DFT results

Compound & Symmetry & Method & E$_{form}$ [eV/atom] \\
\hline
BiSc$_{4}$Te$_{3}$ & I4/mmm & DFT-r2SCAN & -1.17 \\
Na$_{3}$MgTl$_{4}$ & I4/mmm & DFT-r2SCAN & -0.13 \\
Cu$_{3}$ScSe$_{3}$ & R$\bar{3}$ & DFT-r2SCAN & -0.78 \\
Be2GeSiN4 & I-4 & DFT-r2SCAN & -1.07 \\
MgTi2O4 & R3m & DFT-r2SCAN & -3.10 \\
Ti$_{2}$NbO$_{6}$ & P$\bar{3}$1m & DFT-r2SCAN & -3.10 \\
Na$_{2}$AuBi & Cmcm & rev-vdW-DF2 & -0.37 \\
Pt₂DySi₂ & P4/nmm & DFT-r2SCAN & -1.17 \\